First-principles data

C19H16BrNO [P21] / r2SCAN+rVV10 / average volume per atom 9.7 Å³/atom
SrMgAgIn2 [Imm2] / r2SCAN / average volume per atom 26.4 Å³/atom